| compound | symmetry | case | functional | remark | result | experiment |
|---|---|---|---|---|---|---|
| MgCu4Sn | F-43m | neutral Sn vacancy, 24-atom cell | DFT-r2SCAN | - | mean density of states in a window of roughly ±0.4 eV centred on EF 0.313 states/eV per atom | - |
| Ge2SSe | P2_1/m | 2D slab, 3-layer | GLLB-SC | - | electron effective mass m* 0.34 m0 | - |
| (0 0 1)-oriented Al surface | Fm-3m | film 18.1 angstroms in thickness | DFT-PBEsol | - | mean density of states in a window of roughly ±0.2 eV centred on EF 0.398 states/eV per atom | - |
| (1 0 0)-oriented TiZrSi2 surface | Pmn2_1 | film 7.4 angstroms in thickness | DFT-PBEsol | - | surface energy per unit area 2.08 J/m² | - |
| Zr2Si3Ge | C2 | (100) surface, 4.5 Å film | PET-OMat-S (machine-learned potential) | - | surface energy per unit area 1.39 J/m² | - |
| ZrHfS3Te | P3m1 | neutral V_Zr center, 24-atom supercell, elemental reference states | SevenNet-l3i5 (machine-learned potential) | doubtful: it includes the strain energy of another functional's geometry | E_f 4.31 eV | - |
| (1 1 0)-oriented half-Heusler BiNiMg surface | F-43m | film 8.9 angstroms in thickness | DFT-PBE | - | mean density of states in a window of roughly ±0.2 eV centred on EF 0.686 states/eV per atom | - |
| Zr3HfO8 | Pmm2 | neutral V_O center (site 6 of 6), 24-atom supercell, elemental reference states | DFT-PBE | doubtful: it includes the strain energy of another functional's geometry | E_f 5.71 eV | - |
| Al3GaMg2O8 | R-3m | Ge_Al center, 1/6 substitution | DFT (LDA) | doubtful | net spin magnetization integrated over the cell 0.268 μB; maximum local spin moment 0.088 μB | - |
| B2 CaCd | Pm-3m | - | DFT-PBEsol | - | calculated band-gap energy 0.00 eV | - |
| CdZn3TeSe3 | R3m | - | optB88-vdW | doubtful: it includes the strain energy of another functional's geometry | enthalpy of formation -0.63 eV per atom | - |
| LuTlAsCl | R3m | sheet, 4 layers | PBEsol+D3(BJ) | doubtful: the gap is so narrow that the bands may be crossed or inverted | calculated band-gap energy 0.03 eV | - |
| (11-20)-oriented ZnGaInO4 surface | R3m | film 6.6 angstroms in thickness | HSE06+D3(BJ) | - | calculated band-gap energy 3.20 eV | bulk ZnGaInO4 (R-3m): band gap = 3.5 eV (single crystal) |
| (0 1 0)-oriented Zn3SSeTe surface | Cm | film 4.1 angstroms in thickness | DFT-PBE | - | calculated direct band gap 2.532 eV | - |
| AlGaInScSe6 | R3 | - | DFT-PBEsol | - | electron effective mass m* 0.09 m0 | - |
| (1 0 0)-oriented WGeSi surface | I4mm | film 4.9 angstroms in thickness | PET-OMat-S (machine-learned potential) | - | surface energy per unit area 2.00 J/m² | - |